Computed values

In6 La1 [P4/nbm, tetragonal]
functional: r²SCAN
formation energy: -0.36 eV/atom

Hf1 Si4 Ti1 W2 [Pm, monoclinic]
functional: r²SCAN
a-axis lattice constant: 4.878 angstrom
lattice parameter b: 4.018 angstrom
unit-cell parameter c: 6.129 angstrom

As1 C1 Zr3 [Cmcm, orthorhombic], (110) facet, film thickness 13.3 Å
functional: GGA-PBEsol
work function Φ: 3.45 eV

Cs1 Rb1 Te3 [Cc, monoclinic], antimony replacing tellurium (SbTe) (5-fold site), 1 in every 18 substituted
functional: AK13
cell spin magnetic moment: 1 Bohr magnetons
highest spin moment of any atom: 0.285 Bohr magnetons